Calculated properties

1. Rh6CaSe8 in R-3, no. 148: r2SCAN avg. Bader charge (Ca) 1.50 e, avg. Bader charge (Rh) 0.23 e, avg. Bader charge (Se) -0.36 e
2. SnFrAs in P6_3mc, no. 186: r2SCAN+rVV10 formation enthalpy -0.46 eV per atom
3. La6Ge2PTe3 in C2/m, no. 12: r2SCAN+rVV10 La 5d partial density of states at the Fermi level per eV per La atom 0.35, La 4f partial density of states at the Fermi level per eV per La atom 0.041, Ge 4s partial density of states at the Fermi level per eV per Ge atom 0.001, Ge 4p partial density of states at the Fermi level per eV per Ge atom 0.10, P 3p partial density of states at the Fermi level per eV per P atom 0.037, Te 5s partial density of states at the Fermi level per eV per Te atom 0.001
4. ZrAuGa in P-6m2: r2SCAN interband ε2 at 3 eV 12, interband ε2 at 5 eV 9.9
5. Mn2Br3F in C2/m: r2SCAN+U+rVV10 shifted to the HSE06 gap absorption threshold for vertical transitions at α = 1 μm⁻¹ 4.92 eV, theoretical absorption onset energy minus bandgap 0.56 eV, absorption threshold for vertical transitions at α = 10 μm⁻¹ 5.54 eV, direct-transition absorption coefficient α(589 nm) 0.00 per μm, photovoltaic efficiency limit of a 0.5 μm film from direct optical transitions 0.0 %
6. Ag4Cu2La3 in C2/m, no. 12: r2SCAN (remark: metallic, and in good metals electrons carry most of the heat) B/G 4.10, speed of longitudinal sound waves 3.34 km s⁻¹, transverse speed of sound 1.43 km s⁻¹, Debye-averaged speed of sound 1.62 km s⁻¹, TD 168 K, minimal lattice thermal conductivity (k_min) 0.42 W/m-K
7. K3AsF6 in P21/c: r2SCAN formation enthalpy -2.67 eV per atom
8. cubic YH3: r2SCAN interband ε2 at 0.5 eV 16, interband ε2 at 0.75 eV 8.2, interband ε2 at 1 eV 6.5, interband ε2 at 1.25 eV 6.4, interband ε2 at 1.5 eV 7.0, interband ε2 at 2 eV 13
9. Bi2Au3KCs2 in R-3m, no. 166: r2SCAN+rVV10 shifted to the HSE06 gap refractive index at 589 nm (E ⊥ c) 4.54, c-axis refractive index at 589 nm 4.57
10. CuCeRbSe3 in Cmcm, no. 63: r2SCAN+rVV10 net magnetic moment μ 0.00 μB per atom
11. Li2PbThBr8 in P-1: r2SCAN+rVV10 shifted to the HSE06 gap refractive index at 589 nm in a direction 31° from the b axis 1.92, RI at 589 nm (44° from the c axis) 1.99, RI at 589 nm (46° from the c axis) 2.01
12. Ni2CoP in Pnma, no. 62: HSE06 theoretical Eg 0.00 eV
13. Rh4Si3As in Pm: r2SCAN avg. Bader charge (Rh) -0.65 e, avg. Bader charge (Si) 0.83 e, avg. Bader charge (As) 0.08 e
14. Zr2HfS6 in C2/m, no. 12: r2SCAN+rVV10 theoretical direct-gap volume deformation potential aV 3.65 eV, hydrostatic bulk modulus 29.3 GPa
15. Cu5SnO10B2 in P2_1/c, no. 14: r2SCAN+U zz component of the Sn electric-field-gradient tensor in its principal axis system -11.9 ×10²¹ V/m², EFG asymmetry parameter η at the Sn site 0.60
16. TaFeCaO5 in C2/c, no. 15: r2SCAN+U conduction-band density-of-states effective mass 5.4 m_e, effective DOS Nc (T = 300 K) 3.2e+20 cm^-3, energy offset of the next same-spin conduction band 0.00 eV, mh 4.1 m_e, density of states effective mass of holes 7.6 m_e, effective valence band density of states (300 K) 5.2e+20 cm^-3
17. NbWMo2 in P4/mmm: r2SCAN volume 16.2 Å³/atom
18. PdSr2F6 in Cmce, no. 64: r2SCAN band gap pressure coefficient 9.3 meV/GPa, theoretical derivative of the band gap with respect to ln V -0.67 eV, theoretical direct-gap volume deformation potential aV -0.58 eV, hydrostatic bulk modulus 72.0 GPa
19. ZnNbTi in Fmm2, no. 42: r2SCAN mean Ti Bader volume 12.7 Å^3, mean Nb Bader volume 19.1 Å^3, mean Zn Bader volume 17.5 Å^3
20. Ho2LaCs3Se6 in C2/m, no. 12: r2SCAN+rVV10 conduction-band density-of-states effective mass 1.2 m_e, effective DOS Nc (T = 300 K) 3.3e+19 cm^-3, gap to the next-higher conduction band 0.46 eV, mh 0.91 m_e, density of states effective mass of holes 1.7 m_e, effective valence band density of states (300 K) 5.3e+19 cm^-3
21. U3Tl2Te6 in C2/m, no. 12: r2SCAN+rVV10 Tl 6s partial density of states at the Fermi level per eV per Tl atom 0.001, Tl 6p partial density of states at the Fermi level per eV per Tl atom 0.024, U 6d partial density of states at the Fermi level per eV per U atom 0.17, U 5f partial density of states at the Fermi level per eV per U atom 1.23, Te 5s partial density of states at the Fermi level per eV per Te atom 0.004, Te 5p partial density of states at the Fermi level per eV per Te atom 0.13
22. Sn2Ni9Cr in P4/mmm, no. 123: r2SCAN avg. Bader charge (Cr) 0.86 e, avg. Bader charge (Ni) -0.22 e, avg. Bader charge (Sn) 0.56 e
23. Sr2BN2H in Pnma, no. 62: r2SCAN zz component of the B electric-field-gradient tensor in its principal axis system -3.45 ×10²¹ V/m², EFG asymmetry parameter η at the B site 0.01, B quadrupolar coupling constant CQ (absolute value) 3.38 MHz, highest nuclear quadrupole resonance frequency of boron 1.69 MHz, zz component of the H electric-field-gradient tensor in its principal axis system 0.055 ×10²¹ V/m², EFG asymmetry parameter η at the H site 0.77
24. FeNi3Y4O12 in P-1, no. 2: r2SCAN+U zz component of the Fe electric-field-gradient tensor in its principal axis system 2.70 ×10²¹ V/m², EFG asymmetry parameter η at the Fe site 0.55